Calculated properties

ErIrSn (P-62m)
functional: r2SCAN meta-GGA
cell volume per atom: 20.6 A^3/atom

HgCu2GeTeSe3 (#8)
functional: HSE06 hybrid DFT
cell volume per atom: 24.8 A^3/atom

Ir3Ta2B5 (#63)
functional: r2SCAN meta-GGA
cell volume per atom: 10.8 A^3/atom

Cu9Ni4Sc11 (#65)
functional: r²SCAN+rVV10
cell volume per atom: 16.1 A^3/atom